First-principles data

formula  case  theory  remark  r_min(Mg–N) measured from the solute [Å]  r_min(Mg–Ir) measured from the solute [Å]  Bader charge of solute Mg [e]  atomic volume of the Mg solute (Voronoi) [Å³]
Mg at the Ir(111)/TiN(111) coincidence interface with N-terminated TiN  most stable site, one solute atom per 1.02 nm², matched at 16:13 surface cells, rotated by 13.9°, TiN strained by 0.8% and 0.8%  r2SCAN meta-GGA  an idealized interface, with no sites tried inside the TiN  2.14  2.61  1.68  14.1